DFT results

1. ZnHg4SeTe4 (P1): PBEsol theoretical bandgap 0.00 eV
2. Cu2Ga6AsP3Te4 (Fmm2): PBEsol volume per atom 23.6 Å³/atom
3. RbNa2H3 (rubidium sodium hydride) (Immm), (100) surface, 7.6 Å film: HSE06 film thickness t from the outermost nuclear positions 6.117 Å, closest atom–atom distance 2.194 Å
4. LiLa2O3H (Immm), (010) surface, 7.5 Å film: PBEsol IP 4.24 eV
5. SnZnO2 (P-1), neutral Sn vacancy (4-fold site), 32-atom cell, from the pure elements: r2SCAN formation energy E_f 1.80 eV
6. VRh (P4/mmm), In substituting for Rh, 1 in 16: r2SCAN substitutional energy 0.89 eV
7. La3BiO7 (lanthanum bismuth oxide) (Cmcm), substitutional Lu on the La site (LuLa) (7-fold site), 1 in 12: PBEsol theoretical maximum bandgap in the neighbourhood of the Fermi energy 1.307 eV, theoretical E_gap (HOMO-LUMO) 1.307 eV
8. Sr2Fe3O3S2 (Pbam), neutral O vacancy (6-fold site), 40-atom cell, from the pure elements: LDA (remark: doubtful: it includes the strain energy of another functional's geometry) formation energy E_f 4.78 eV
9. Zr3O2Se3Te (Cm): MACE-MPA-0 (machine-learned potential) (remark: doubtful: it includes the strain energy of another functional's geometry) formation energy -1.83 eV per atom
10. intermetallic La3Zn8GaIn3 (P1), close pair: r²SCAN+SOC DOS near E_F (about ±0.4 eV) 0.388 states/eV per atom
11. CoPdP (P4/nmm), (100) surface, 8.9 Å film: PBEsol DOS near E_F (about ±0.2 eV) 0.549 states/eV per atom
12. CuSO4 (P-42c), neutral Cu vacancy (VCu), 24-atom cell: HSE06 DOS near E_F (about ±0.4 eV) 0.000 states/eV per atom, total magnetization of the cell 5 μ_B, largest local spin magnetic moment μ_spin 0.990 μ_B